Ca2Mn4PbGe3 in Amm2 by DFT-r2SCAN => density of states within about 0.2 eV of the Fermi level 0.430 states/eV per atom, spin polarisation near the Fermi level -7.05 %, largest spin moment on one atom 3.981 μB
MgZn2AsClI2 in Pm by PET-MAD-S 1.6 (machine-learned potential) => energy of formation -0.95 eV per atom
In2PBi in I-42d by DFT-r2SCAN => lattice constant a 6.341 Å, lattice constant c 12.50 Å, density 6.205 g/cm³, mean distance to the nearest neighbour 2.664 Å, mean distance from In to its 4 nearest neighbours 2.742 Å
KZn2BSe3Cl2 in R32 by N12 => lowest optical phonon at the zone centre (negative if imaginary) -44.82 cm⁻¹, mean electronic relative permittivity 4.059, long-wavelength refractive index (mean over directions) 2.015, birefringence (extraordinary less ordinary index) -0.422
FrLuO2 in P63/mmc by DFT-PBEsol => elastic constant C13 35.36 GPa, elastic constant C33 165.6 GPa, elastic constant C44 23.37 GPa, Poisson's ratio (Hill average) 0.283, longitudinal speed of sound in a polycrystal 3.929 km/s, transverse speed of sound in a polycrystal 2.161 km/s
LaSc2LuO6 in P3m1 by MACE-MPA-0 (machine-learned potential) (remark: doubtful: the cell is unstable against strain in DFT) => elastic constant C11 201.2 GPa, elastic constant C12 138.4 GPa, elastic constant C13 89.31 GPa, elastic constant C33 149.8 GPa, elastic constant C44 70.86 GPa
1T-HfS2 in P-3m1, +1.5% uniaxial strain along [11-20] by r2SCAN+rVV10 => calculated smallest direct gap 2.150 eV
Ga2S2Te in Cc, uniaxial strain ∥ [100]: -1.5% by DFT-HSE06 => lowest optical phonon at the zone centre (negative if imaginary) 55.94 cm⁻¹
HfZn3 in Pm-3m by optB88-vdW (remark: without LO-TO splitting) => top optical phonon 184 cm⁻¹
MoSi2-type Zr2Pd in I4/mmm by DFT-PBEsol => density of states within about 0.2 eV of the Fermi level 0.672 states/eV per atom, mean Fermi velocity 4.270 10⁵ m/s, Drude plasma energy (mean over directions) 4.598 eV, Drude plasma energy (in the basal plane) 4.686 eV, Drude plasma energy (along c) 4.416 eV, resistivity times mean free path, ρλ (mean over directions) 12.61 10⁻¹⁶ Ω m²
Be6S5O in P31m, under biaxial strain of +1.6% in the (0001) plane, other dimensions fixed by DFT-r2SCAN => lowest optical phonon at the zone centre (negative if imaginary) 183.0 cm⁻¹, mean electronic relative permittivity 4.827, long-wavelength refractive index (mean over directions) 2.197, birefringence (extraordinary less ordinary index) 0.014
Mg3Pt2ZnSi2 in P3m1 by DFT-PBEsol => resistivity at 300 K 21.5 μΩ cm
Sr2CdO3 in I4/mmm by DFT-HSE06 => lattice constant a 3.582 Å, lattice constant c 14.86 Å, density 5.846 g/cm³, mean distance to the nearest neighbour 2.377 Å
Mg2Zn2Se3Te in Cm by DFT-r2SCAN => volume 26.0 Å³ per atom
stannite Cu2ZnGeSe4, uniaxial strain ∥ [100]: -2.4% by DFT-r2SCAN => energy relative to the unstrained cell 1.979 meV/atom, uniaxial stress, positive in tension -1.189 GPa
In5AlAs3Bi3 in P3m1 by DFT-r2SCAN => lowest optical phonon at the zone centre (negative if imaginary) 19.53 cm⁻¹
MgZnSiS4 in Imma by BEEF-vdW => bulk modulus 78 GPa
Ag4Pt2GaGe in P-6m2 by r2SCAN+SOC => volume 17.5 Å³ per atom
SrBaAgBi in F-43m by PET-OMAD-S (machine-learned potential) => shear modulus (Hill average) 17.38 GPa, Young's modulus (Hill average) 44.03 GPa, elastic constant C11 58.75 GPa, elastic constant C12 17.85 GPa, elastic constant C44 15.58 GPa, Poisson's ratio (Hill average) 0.267
Mg2AsP7 in P1 by DFT-r2SCAN => mean electron mass 0.42 electron masses
MgCN2 in P63/mmc, at 1.5 GPa by DD-RSH-CAM => calculated smallest direct gap 6.912 eV
MgZnBe2Se4 in I-4 by r2SCAN+D3(BJ)-ATM => hole mass (harmonic mean over directions) 0.523 m_e, highest zone-centre vibration of the computed cell 513.0 cm⁻¹, energy of mixing from MgBeSe2 and ZnBeSe2 in the I-42d structure 6.322 meV/atom
Zr2Se in P63/mmc, +1.5% (11-20) biaxial strain by DFT-PBEsol => calculated band gap 0.00 eV
BiCuSeO in P4/nmm, under biaxial strain of +1.5% in the (001) plane, other dimensions fixed by DFT-r2SCAN => energy relative to the unstrained cell 5.139 meV/atom, mean in-plane stress, positive in tension 3.047 GPa